{"compound": "rutile TiO2 with 2 Ga for Ti and 1 W for Ti in 8 formula units", "system": "lowest arrangement found, stress-free, space group C2", "method": "HSE06 on r2SCAN+rVV10 geometries", "remark": "not checked against measurements", "theoretical band gap [eV]": 3.4}